Calculated properties

SiGe (F-43m) at a substitutional Se doping level of 3.7×10²⁰ cm⁻³ (Si-site dopant fraction x = 1.56%), ordered alloy, periodic array of neutral dopants, at the undoped r2SCAN lattice, site symmetry -43m, no spin-orbit coupling by r2SCAN (remark: not checked against measurements; its carriers are neither clearly free nor bound) → calculated gap between occupied and unoccupied bands of the doped supercell at the sampled k-points 0.033 eV
Ge-doped diamond (Fd-3m) with [Ge] = 2.8×10²¹ cm⁻³ (1.56 at.% on C sites), periodic array of neutral dopants, at the undoped r2SCAN lattice, no spin-orbit coupling by HSE06 on r2SCAN geometries (remark: not checked against measurements; other states lie between the host-like edges) → calculated gap between occupied and unoccupied bands of the doped supercell at the sampled k-points 5.004 eV
Si3Ge (P-4m2) doped with tin to 3.8×10²⁰ cm⁻³ (1.04% of the silicon sites), ordered alloy, periodic array of neutral dopants, site beside 2 Si and 2 Ge, at the undoped r2SCAN lattice, site symmetry mm2, no spin-orbit coupling by TASK on r2SCAN geometries (remark: not checked against measurements; another form is close in energy, and other methods may prefer it) → calculated gap between occupied and unoccupied bands of the doped supercell at the sampled k-points 0.733 eV